DFT results

formula, space group, case, method, remark, result
the gas-phase ion-pair formation e⁻ + YCp → Y⁺ + Cp⁻ + e⁻, -, -, CCSD(T)//ωB97X-D3(BJ), not checked against measurements; a ground state's spin is unsure, thermochemical threshold energy at 0 K 8.56 eV
"Si(100)-(2×1), with one H on each dimer atom", -, "reaction Mo(cht)(CO)3 → Mo(cht)(CO)2* + CO (Mo(cht)(CO)3 = tricarbonyl(cycloheptatriene)molybdenum), 1.18 nm² cell", r2SCAN+rVV10, this method missed its lab check on barriers, activation barrier (from the adsorbed state) 1.62 eV; transition-state energy (relative to the separated reactants) 1.07 eV
gas-phase dissociative ionization e⁻ + InMe2Ph → InMePh⁺ + CH3 + 2 e⁻, -, -, B2GP-PLYP-D3(BJ)//ωB97X-D3(BJ), not checked against measurements, thermochemical threshold energy at 0 K 8.40 eV
single gas-phase pair of neutral In and Ir atoms, -, "lowest-lying state found, measured from the free-atom dissociation limit", scalar-relativistic ωB97M-V, not checked against measurements, interaction energy (0.4 Å apart) 8292.5 eV; interaction energy (0.45 Å apart) 5752.1 eV; interaction energy (0.5 Å apart) 4118.0 eV; interaction energy (0.6 Å apart) 2262.0 eV; interaction energy (0.7 Å apart) 1296.5 eV; interaction energy (0.8 Å apart) 760.7 eV
amorphous AlOF, -, "reaction Al(Me2amd)3* → Al vacancy + Al(Me2amd)3(g) (Me2amd = N,N'-dimethylacetamidinate) at a top Al atom (originally bonded to 4 F and 2 O), in a rebuilt form of the surface, 1.39 nm² cell", rev-vdW-DF2//r2SCAN+rVV10, not checked against measurements; a state may be metastable; one site of one small amorphous model, desorption energy of the etch product 3.18 eV
amorphous HfO2 with 6.7×10¹⁴ OH/cm², -, "inhibitor layer of pinacolborane (bound by HBpin + H* → BC6H12O2* + H2), 1.19 nm² supercell", optB88-vdW//r2SCAN+rVV10, r2SCAN+rVV10 missed its lab check on layers' densities and losses; one patch of a glass that a learned potential made; sensitive to the site; the full layer is bonded otherwise than a lone molecule, reaction energy per added molecule (from 2.5 to 3.3 per nm²) -1.27 eV; reaction energy per added molecule (from 3.3 to 4.2 per nm²) 0.95 eV
O vacancy with added N near the amorphous HfO2/amorphous InGaZn4O7 interface, -, "a-HfO2 side of interface 1, d = 1.0 Å", TASK, one site in one model; includes a wider rearrangement of the stack; the same calculation in HSE06 missed its lab check, transition level above valence band of amorphous InGaZn4O7 (+2/+1) 1.09 eV; transition level above valence band of amorphous InGaZn4O7 (+1/-1) 1.12 eV
amorphous InGaZnO4 quenched at 270 K/ps, -, "O atom (bonded to 2 In and 1 Ga; 3.69 Å from the defect) at an O vacancy holding two H (charge +2; as one H on metal and a hydroxyl; the missing O was bonded to 2 In and 1 Ga; nearest metals Ga at 1.8 Å, In at 2.4 Å, Zn at 2.9 Å, In at 3.0 Å and In at 3.7 Å)", r²SCAN, such values missed their lab check; a learned potential made the glass, quadrupole coupling C_Q of ¹⁷O 5.62 MHz; field-gradient asymmetry η 0.32
zincblende SiGe, -, "B incorporated on the Si sublattice, atomically ordered alloy, global-minimum geometry for each charge state q", r²SCAN, the same atoms are lower as another defect; not checked against measurements, "isotropic principal value of the elastic dipole (positive if it expands the crystal) (charge -1, Fermi level at the valence band top) -9.1 eV"
gas-phase reaction B(tBu)Cl2 → BCl2 + tBu, -, -, PBE0-D3(BJ), -, B-C distance to the leaving ligand in the reactant 1.572 Å; total Wiberg-Mayer bond order to the leaving ligand 0.95; relaxed force constant of the bond that breaks 352 N/m; Bader charge on the leaving ligand in the reactant -0.57 e; electronic dissociation energy to unrelaxed fragments 445 kJ/mol
Ni(cyclo[CCHCHCHCH])Cp adsorbed on Ni/Si-terminated NiSi(111), -, -, rev-vdW-DF2, this method missed its lab check, "formation energy (against Ni(s), CH4(g) and H2(g)) 9.81 eV"
alpha-quartz SiO2, P3221, "defect pair of N incorporated on the O sublattice and C incorporated on the O sublattice, charge 0, spin 1/2, about C1 symmetry, nucleus: O with 2 Si at 1.61 to 1.62 Å, 2.75 Å from the atom with the most spin", DD-PBE0 on HSE06 geometries, -, isotropic ¹⁷O hyperfine coupling a -5.74 MHz; axial ¹⁷O hyperfine coupling b (A∥ = a + 2b) -3.27 MHz; quadrupole coupling eQVzz/h of ¹⁷O -5.12 MHz; net spin on the atom (in its Voronoi cell) 0.018 electrons
bare Ru(0001), -, "reaction [C4H9S]* + CoCp(CO)2 → C5H5* + [C4H9S]Co(CO)2 (CoCp(CO)2 = dicarbonyl(cyclopentadienyl)cobalt) at a full inhibitor layer of butanethiol (bound by BuSH → C4H9S* + ½ H2; 5.7 per nm²), 1.57 nm² cell", rev-vdW-DF2//r2SCAN+rVV10, not checked against measurements; other bonds change too, reaction energy (from the separated reactants to the separated products) 2.39 eV
β-phase Si3N4(0001) covered by 6.0 OH and 6.0 NH per nm², -, "tetrakis(dimethylamido)hafnium adsorbed on a full inhibitor layer of bis(dimethylamino)dimethylsilane (bound by SiMe2(NMe2)2 + H* → SiC4H12N* + C2H7N; 2.0 per nm²), 1.50 nm² supercell", ωB97M-V//r2SCAN+rVV10, not checked against measurements; the slab has a lower form, molecular adsorption energy (negative if bound) -0.64 eV
electron-induced dipolar dissociation of gaseous TiF(OH) into TiF⁺ and OH⁻, -, -, CCSD(T)//ωB97X-D3(BJ), not checked against measurements, thermochemical threshold energy at 0 K 10.59 eV
gaseous (CH3)3CCCHC(O)C(CH3)3, -, -, ωB97M-V//ωB97X-D3(BJ), not checked against measurements, adiabatic electron affinity 1.54 eV
direct dissociation of CO* to adsorbed C and adsorbed O over Rh(211), -, -, optB88-vdW//rev-vdW-DF2, the same calculation in rev-vdW-DF2 missed its lab check, activation barrier from the adsorbed reactant 1.78 eV; energy of the transition state relative to the gas-phase reactant -0.33 eV
"dissociative electron ionisation of an isolated AlH(OH) molecule into AlH⁺, neutral OH and 2 outgoing electrons", -, -, PBE0-D3(BJ)//ωB97X-D3(BJ), not checked against measurements, thermochemical threshold energy at 0 K 12.16 eV
"fluorinated α-Al2O3(1-102), with 8.2 terminal F and 8.2 bridging F per nm²", -, "etch step *AlF3 + HF(g) → *AlF3-F + H (on 1 O) (HF splitting its H-F bond), 1.22 nm² surface cell", HSE06-D3(BJ)//r2SCAN+rVV10, "not checked against measurements; a surface atom is also pulled from its site; other bonds change too; the product isn't quite the equation's; the surface is metastable, as it has a lower form", reaction energy (from the separated reactants to the product) -1.27 eV
ZB GaAs, -, "Cl incorporated on the As sublattice, minimum-energy configuration at every charge state", HSE06, -, "change in formation energy at a hydrostatic volume change of -1.5% (charge +2, Fermi level at the valence band top) 86 meV; change in formation energy at a hydrostatic volume change of +1.5% (charge +2, Fermi level at the valence band top) -86 meV; change in formation energy at -2% biaxial strain in the (001) plane in the most favourable orientation (charge +2, Fermi level at the valence band top) 276 meV; change in formation energy at +2% biaxial strain in the (001) plane in the most favourable orientation (charge +2, Fermi level at the valence band top) 129 meV; change in formation energy at -1% strain under uniaxial stress along [110] in the most favourable orientation (charge +2, Fermi level at the valence band top) 147 meV; change in formation energy at +1% strain under uniaxial stress along [110] in the most favourable orientation (charge +2, Fermi level at the valence band top) 32 meV"
amorphous In-Ga-Zn oxide (In:Ga:Zn = 4:1:1), -, "O atom (neighbours Zn at 1.89 Å (which has 4 O), Zn at 1.96 Å (5 O), In at 1.98 Å (5 O); 2.5 Å from the defect) at an O vacancy holding one H (charge -1; as H on metal; the missing O was bonded to 4 In; nearest metals Ga at 1.7 Å, In at 1.7 Å, In at 1.8 Å, In at 3.2 Å and Zn at 3.6 Å)", r²SCAN, "such values missed their lab check; a learned potential made the glass; it may ionize in a larger cell; metals trap two of the electrons, and in HSE06 such forms are almost never as stable as charge +1", quadrupole coupling C_Q of ¹⁷O -4.74 MHz; field-gradient asymmetry η 0.85
PH2/t-MoSi2(112) (Si-terminated), -, -, rev-vdW-DF2, this method missed its lab check, formation energy (against PH3(g) and H2(g)) -0.91 eV
zincblende ZnSe, -, "Hf incorporated on the Zn sublattice, each chemical potential set to the energy per atom of the pure element", rev-vdW-DF2 with HSE06 band edges, not checked against measurements, formation energy with Fermi level in mid gap 0.23 eV; most stable charge with Fermi level in mid gap 2 e
wurtzite Al0.67Sc0.33N with La on 8.33% of the cation sites, -, "(0001) film at -1% biaxial strain, one quasi-random Al28Sc16La4N48 cell", r2SCAN+rVV10, -, mean Born effective charge of Al (perpendicular to c) 2.67 e; mean Born effective charge of Al (along c) 2.73 e; mean Born effective charge of Sc (perpendicular to c) 3.07 e; mean Born effective charge of Sc (along c) 3.30 e; mean Born effective charge of La (perpendicular to c) 3.85 e; mean Born effective charge of La (along c) 3.80 e
gaseous [NbCl5]2, -, name: niobium pentachloride dimer, ωB97M-V without VV10//ωB97X-D3(BJ), -, dipole moment 0.00 D
"a 4-atom In cluster on TiN(111), with a full layer of O in the places of the next N", -, unreacted with the surface, PBEsol, the same calculation in r2SCAN+rVV10 missed its lab check; an idealized termination, energy of the heaped or upright form less the flat-lying form 0.60 eV
Cu, Fm-3m, "vacancy, enlarged supercell, N = 256 sites", r²SCAN, "this method missed its lab check on diffusion in compounds, but not in pure metals", migration barrier 0.81 eV
TiSi, Pnma, "interstitial B, under 1 bar each of B2H6 and H2, if no compound forms", PBEsol on rescaled r2SCAN geometries, "not checked against measurements; beyond the dilute limit, so only a formal value", log10 of the solubility in B atoms per host atom (800 °C) -0.6
gas-phase dissociative ionization e⁻ + AsCl2(NEtMe) → AsCl2 + NEtMe⁺ (rearranged) + 2 e⁻, -, -, PBE0-D3(BJ)//ωB97X-D3(BJ), not checked against measurements, thermochemical threshold energy at 0 K 7.72 eV
"Li_i in CDO (SiCOH), CH3/Si = 2/3", -, "charge state q = +1, arithmetic mean over cells", DD-PBE0 on r2SCAN geometries, not checked against measurements; the glass is a bond-switching model, barrier to migrate 10 Å from its lowest site 0.84 eV
first transition state in the aqueous cleavage of the Si-Si bond of SiH(OSiH3)2-SiH3 (a cluster model of silicon's native oxide) by HF, -, "3 further explicit waters, etchant at 1 mol/L, associative path; at this point: Si-F forms and 2 H transfers", B3LYP-D4/C-PCM, -, Si-Si distance (bond to the leaving group) 2.353 Å; magnitude of the imaginary frequency 515 cm-1; Si-F distance (forming bond) 1.935 Å; angle between the forming bond and the bond to the leaving group 83 degrees
the reaction COOH* → CO2* + H* on Si-terminated MnP-type RhSi(011) (axes b < a < c), -, -, RPBE//rev-vdW-DF2, not checked against measurements, reaction energy (each species adsorbed separately) -0.26 eV